Calculated properties

DFT-HSE06 predicts that the Ga1 Sc3 Zn2 (11-20) surface (P-3m1) (4.7 Å film) has a work function φ of 3.71 eV.
DFT-HSE06 gives a neutral Cd vacancy defect (VCd) in Cd1 Sn2 Te3 (I4/mmm) (30-atom cell) an electronic density of states near the Fermi level (within about 0.4 eV) of 0.243 states/eV per atom.
DFT-HSE06 gives the (001) surface plane of scandium sesquiselenide (Sc2Se3) (Fddd) (22.8 Å film) an average nearest-neighbor distance ⟨dNN⟩ of 2.653 angstrom, a film thickness (nucleus to nucleus) of 21.19 angstrom and a closest atom–atom distance of 2.559 angstrom.
DFT-HSE06 gives Ga2 Ir3 La3 (P21/m) an electronic density of states near the Fermi level (within about 0.4 eV) of 0.478 states/eV per atom.
LC-ωPBE gives Se incorporated on the O sublattice (Se_O) (site 9 of 9) in Ba2 O9 V3 (P21) (1 in 18) a calculated largest gap near EF of 8.031 eV, a calculated HOMO-LUMO gap of 8.031 eV, a total spin magnetic moment of the cell of 2 μB and a maximum site-projected spin moment of 0.791 μB.
r2SCAN+SOC predicts that P substituting for C (next to 3 Si and 1 W) in WSi5C6 (P2) (1 in 12) (remark: doubtful: it includes the strain energy of another functional's geometry) has a ΔE_sub of 0.96 eV.
SevenNet-l3i5 (machine-learned potential) gives the O7 P1 V3 (11-20) surface (R3m) (8.0 Å film) a γ_surf of 1.27 J m-2.
DFT-HSE06 gives Zn incorporated on the Pd sublattice (ZnPd) (11-fold site) in P1 Pd2 (P31m) (1 in 18) an electronic density of states near the Fermi level (within about 0.4 eV) of 0.374 states/eV per atom.
DFT-r2SCAN predicts that the Fe2 Ni4 Pt1 (010) surface (Cm) (6.4 Å film) has an electronic density of states near the Fermi level (within about 0.2 eV) of 0.768 states/eV per atom, a spin polarization P close to the Fermi level of -62.83 % and a maximum site-projected spin moment of 3.333 μB.
DFT-PBEsol gives Pb substituting for Al in Ti3ZnAl2 (P4/mmm) (1 in 18) an electronic density of states near the Fermi level (within about 0.4 eV) of 0.899 states/eV per atom.
r2SCAN+D3(BJ) predicts that ZrTiSe3Te (P3m1) (remark: doubtful) has an electronic density of states near the Fermi level (within about 0.4 eV) of 0.245 states/eV per atom.
DFT-r2SCAN predicts that the La6 Ru1 Sn2 (10-10) surface (P-62m) (14.5 Å film) has a work function φ of 2.39 eV.
HISS+SOC gives the Au1 Ge1 La2 (110) surface (Fm-3m) (5.3 Å film) a calculated band gap Eg of 0.00 eV.
GAM gives a neutral Zr vacancy defect (VZr) (11-fold site) in Co1 Se2 Zr6 (P31m) (27-atom cell, from the pure elements) (remark: doubtful: it includes the strain energy of another functional's geometry) a defect formation enthalpy ΔHf of 2.52 eV.
PBEsol+DMFT gives Cu7 O12 Sr1 (Im-3) a maximum dynamically screened moment of a d shell in the paramagnetic state of 0.131 μB and a highest instantaneous on-site magnetic moment of the d electrons of 0.981 μB.
DFT (LDA) gives a sheet of CoAsO4 (C2/m) (1 layer) an IP of 7.45 eV.